Within DFT-r2SCAN, CaGaGeN3 (space group Cc) is found to have an E$_{f}$ of -0.75 eV/atom. The (0001) face of Ba$_{5}$Hf$_{12}$N$_{18}$ (space group P$\bar{3}$1m) was studied in DFT-r2SCAN, where its surface formation energy equals 0.42 J m-2. NbO2Br (space group Pnma) was studied in DFT-HSE06, where its calculated energy band gap equals 3.11 eV. Within r2SCANh, CdTe is found to have an E$_{f}$ of -0.62 eV/atom. When it is measured, the formation enthalpy is -92.5 kJ/mol (single crystal, 298 K). Within DFT-r2SCAN, Mg$_{17}$Y$_{9}$ (space group Cmmm) (remark: the magnetic order is undecided) is found to have a magnetic moment per atom of 0.07 μB per atom. The point defect $\mathrm{Li_{Zn}}$ in AsCdIZn (space group Pna2$_{1}$) was studied in the study of a defect (r2SCAN+rVV10, against HSE06's band edges, with one trapped carrier's self-interaction removed), where its impurity formation energy for a Fermi level at the center of the band gap equals 1.09 eV. Within DFT-r2SCAN, CoHf$_{3}$Si$_{3}$ (space group C2/m) is found to have a mean atomic volume of 15.9 Å³/atom. Within DFT-r2SCAN, CdO$_{24}$Si$_{12}$ (space group Cm) is found to have a magnetic moment per atom of 0.00 μB per atom. The (10$\bar{1}$1) face of Cr$_{3}$GaW$_{2}$ (space group P$\bar{3}$m1) was studied in DFT-r2SCAN, where its surface formation energy equals 2.90 J m-2. Ca$_{2}$La$_{3}$Si$_{3}$ (space group P6$_{3}$/mcm) was studied in DFT-PBEsol, where its calculated energy band gap equals 0.00 eV. AlB$_{4}$HN$_{4}$O$_{6}$Si$_{2}$ (space group P$\bar{1}$) was studied in G0W0@r2SCAN, before the exciton, where its calculated G0W0 band gap without excitonic effects equals 6.28 eV. Within DFT-r2SCAN, Ge$_{3}$O$_{13}$Ta$_{2}$Zn$_{2}$ (space group P$\bar{1}$) is found to have a mean atomic volume of 10.4 Å³/atom.